First-principles data

1. amorphous SiO₂ slab with 2.1 –OSiMe3/nm² and 2.1 OH/nm² on its surface, surface Si atom (bonded to O and 2 C, and to Cl of the adsorbate; 1.1 Å below the adsorbate-free surface's top heavy atom) beside reacted BCl3 (split into CH3BCl2 (with CH3 from the slab, with no bond to the surface) and Cl (on Si)), adsorbed at an areal density of 0.69/nm²: r2SCAN on r2SCAN+rVV10 geometries (remark: one small patch, and a learned potential made the glass; the surface is metastable, as it has a lower form; other products may be lower) Bader charge on Si in the ground state 2.93 e, Bader charge on Si in the core-hole state, including the charge of the hole 2.31 e